Compound & Case & Method & Remark & Result \\
\hline
germanium & N-Bi pair ($\mathrm{N_{Ge}}$–$\mathrm{Bi_{Ge}}$), at the measured lattice, charge 0, atom: Ge with 1 N at 1.95 Å and 3 Ge at 2.44 to 2.54 Å, 2.0 Å from the defect & r²SCAN ΔSCF & such values missed their lab check; one k-point can split like atoms by about 0.3 eV & core-level Ge 2p binding-energy shift (relative to the perfect crystal) 0.47 eV; initial-state part of the Ge 2p shift (relative to the perfect crystal) 0.35 eV; final-state (screening) part of the Ge 2p shift (relative to the perfect crystal) 0.12 eV \\
4-atom copper nucleus on the clean InP(110) surface & - & r²SCAN+rVV10 & this method missed its lab check; reactions weren't searched for, so a lower one may exist & energy of a form that breaks surface bonds, relative to the lowest intact form -1.76 eV \\
a (001) superlattice of perovskite SrTiO3 and SrZrO3 & 2 and 2 cation planes in turn, stress-free, space group Pmc21, pseudocubic axes a ≤ b & DFT (LDA) & the same calculation in PBEsol on the r2SCAN+rVV10 structure missed its lab check & optical permittivity along a 5.11; optical permittivity along b 5.11; optical permittivity along c 5.23 \\
ZrO$_2$($\bar{1}$11) (monoclinic, clean surface) & C atom (bonded to 3 H and In; C-In 2.19 Å) of intact adsorbed InMe3, coverage 0.75 per nm² & r²SCAN+rVV10 & - & shortest bond length C-H 1.09 Å; longest bond length C-H 1.10 Å; height above the adsorbate-free surface's top heavy atom 1.8 Å \\